First-principles data

compound & symmetry & system & theory & surface energy [J/m2] \\
\hline
WMo2 & Fmmm & (100) surface, 6.3 Å film & r2SCAN & 3.7 \\